Simulation summary

Al for Si in plane 3 (site 1, with 3 Ge and 1 Si as neighbours) at a contact of amorphous Ti0.50(Si,Ge)0.50 on Si0.5Ge0.5, wide sample 7 by HSE06 with spin–orbit coupling => E_seg relative to the bulk -0.35 eV, electron injection barrier shift 0.255 eV
Sn substituting for Si in atomic layer 1 (site 2, coordinated by 1 Ti, 2 Ge and 2 Si) in sample 2 of an amorphous Ti0.33(Si,Ge)0.67 contact on Si0.5Ge0.5 by HSE06 with spin–orbit coupling => E_seg relative to the bulk -0.11 eV, electron injection barrier shift -0.045 eV